Within HSE06, C on O's site next to a vacancy of O in monoclinic HfO2 (P21/c) (charge -1, spin 1/2, on the O site with 4 Hf at a mean 2.20 Å and the O site with 3 Hf at a mean 2.08 Å, about C1 symmetry, nucleus: Hf with 6 O at 2.09 to 2.29 Å and 1 C at 2.17 Å, 6.12 Å from the atom with the most spin) (remark: hardly checked against measurements for such a metal; the orbital term is left out, and may be large; the isotropic part lacks core polarization) is found to have a principal component of A(¹⁷⁷Hf) with the smallest absolute value of 26.5 MHz, a ¹⁷⁷Hf HFC principal value Aii (second largest in magnitude) of 27.3 MHz and a largest-magnitude principal value of the ¹⁷⁷Hf hyperfine tensor of 30.9 MHz.